DFT results

Crystal; Theory; Result
Fm-3m LaSb(100) on Fm-3m Cu(110), lattice match 4; r²SCAN+rVV10; "work of separation (WoS) 1.73 J m⁻²; smallest cross-interface atomic separation 2.50 Å; interfacial contact potential -0.688 eV"
Pm-3m CsAu(110) on F-43m GaSb(110); r²SCAN+rVV10; "work of separation (WoS) 0.497 J m⁻²; smallest cross-interface atomic separation 2.59 Å; interfacial dipole energy -2.31 eV"
P6₂22 NbSi₂(0001) on P6₃/mmc AuSn(10-11); r²SCAN+rVV10; "work of separation (WoS) 2.34 J m⁻²; smallest cross-interface atomic separation 2.38 Å; interfacial contact potential -0.510 eV"
P-43n Ag₃PO₄(100) on I-42d MgGeP₂(001); r²SCAN+rVV10; "work of separation (WoS) 2.02 J m⁻²; smallest cross-interface atomic separation 1.98 Å; interfacial dipole energy 0.779 eV"